Calculated properties

BN (F-43m), C on B's site next to C on B's site, charge +1, spin 1/2, about Cs symmetry, nucleus: B with 4 N at 1.55 to 1.57 Å, 2.34 Å from the atom with the most spin by PBEsol on HSE06 geometries -> isotropic ¹¹B hyperfine coupling constant 20.4 MHz, axial part b of the boron-11 hyperfine tensor (where A∥ = a + 2b) 1.56 MHz, nuclear quadrupole coupling constant of ¹¹B 0.36 MHz, spin density integrated over the atom's Voronoi cell 0.023 electrons